First-principles data

r²SCAN gives Ni substituting for Mg (Ni_Mg) in rock-salt magnesium monoxide (net magnetization 1 μB (q = +1), 2 μB (q = 0)) (remark: such values missed their lab check) an effective phonon frequency ħΩ for charge state +1 in the +1/0 configuration coordinate diagram of 59 meV, a relaxation energy in charge state 0, from the equilibrium geometry of charge state +1 of 1.37 eV, a Huang–Rhys factor on the q = 0 potential energy surface, starting from the q = +1 structure of 20, an effective phonon frequency ħΩ for charge state 0 in the +1/0 configuration coordinate diagram of 63 meV and a FWHM at 0 K of the luminescence from electron capture by a centre of charge +1 of 0.76 eV.